Within DFT (r2SCAN), La3O3(O2)2 (Cm) is found to have a G-modulus of 32 GPa and a Young's modulus of 86 GPa. MoVLiO₆ (C2/m, #12) was studied in r²SCAN+rVV10, where its G-modulus equals 32 GPa and its Young's modulus equals 81 GPa. Within DFT (r2SCAN), CaTe₂O₅ (P4₂/nbc, #133) is found to have a G-modulus of 26 GPa and a Young's modulus of 65 GPa. Within DFT (r2SCAN), Hf2Sb2N (P-3m1) is found to have a G-modulus of 25 GPa and a Young's modulus of 63 GPa. Within r²SCAN+rVV10, IrPS (P2₁3, #198) is found to have a G-modulus of 141 GPa and a Young's modulus of 346 GPa. Within DFT (r2SCAN), Zn₂Pd₂NiSr₅ (Cmc2₁, #36) is found to have a G-modulus of 17 GPa and a Young's modulus of 43 GPa. Within r²SCAN+U, V₂MnO₇ (P2₁, #4) is found to have a G-modulus of 29 GPa and a Young's modulus of 73 GPa. Within DFT (r2SCAN), rock salt AmN is found to have a G-modulus of 86 GPa and a Young's modulus of 217 GPa. Ti₆Mg₆BaLi₂O₂₀ (R-3, #148) was studied in r²SCAN+U, where its G-modulus equals 65 GPa and its Young's modulus equals 167 GPa. Lu₁₀Li₁₀O₁₉ (C2, #5) was studied in DFT (r2SCAN), where its G-modulus equals 62 GPa and its Young's modulus equals 156 GPa. Within DFT (r2SCAN), Pt₃W (C2/m, #12) is found to have a G-modulus of 126 GPa and a Young's modulus of 332 GPa. CdHgTeSe (R3m, #160) was studied in r²SCAN+rVV10, where its G-modulus equals 13 GPa and its Young's modulus equals 36 GPa. InAgTlLiSe₄ (I-4, #82) was studied in r²SCAN+rVV10, where its G-modulus equals 13 GPa and its Young's modulus equals 34 GPa. AlGaS₃ (P-3m1, #164) was studied in r²SCAN+rVV10, where its G-modulus equals 24 GPa and its Young's modulus equals 61 GPa. Within DFT (r2SCAN), CaCoSi (P4/nmm) is found to have a G-modulus of 46 GPa and a Young's modulus of 111 GPa. Nb₂YC₃ (P-3m1, #164) was studied in DFT (r2SCAN), where its G-modulus equals 177 GPa and its Young's modulus equals 426 GPa.